We ran DD-PBE0 on HSE06 geometries on Ge on Si's site next to a vacancy of Si in diamond cubic Si (Fd-3m) (charge -1, spin 3/2, about C3v symmetry, nucleus: Si with 4 Si at 2.36 to 2.37 Å, 2.37 Å from the atom with the most spin, mean of 3 alike) (remark: the ground state is unsure; rough, as it's sensitive to the k-mesh; the isotropic part lacks core polarization) and found that its isotropic HFCC of ²⁹Si is -4.54 MHz and its ²⁹Si dipolar hyperfine coupling T (A∥ = a<sub>iso</sub> + 2T) is -1.41 MHz.

We ran DD-PBE0 on HSE06 geometries on a vacancy of C next to a vacancy of C in 3C-SiC (F-43m) (3C polytype, charge +1, spin 1/2, about Cs symmetry, nucleus: Si with 2 C at 2.02 Å and 3 Si at 2.38 to 2.63 Å, 2.63 Å from the atom with the most spin) (remark: the isotropic part lacks core polarization) and found that its isotropic HFCC of ²⁹Si is 82.5 MHz and its ²⁹Si dipolar hyperfine coupling T (A∥ = a<sub>iso</sub> + 2T) is -8.26 MHz.

When a N monovacancy paired with an interstitial H atom (V<sub>N</sub>–H<sub>i</sub>) in β-silicon nitride (charge -1, spin 1/2, on the N site with 3 Si at a mean 1.74 Å, about C1 symmetry, nucleus: Si with 1 H at 1.71 Å and 3 N at 1.77 to 1.81 Å, 2.93 Å from the atom with the most spin) is calculated with r²SCAN on HSE06 geometries (remark: this charge is never the stable one; the isotropic part lacks core polarization), the isotropic HFCC of ²⁹Si is -444 MHz and the ²⁹Si dipolar hyperfine coupling T (A∥ = a<sub>iso</sub> + 2T) is -21.2 MHz.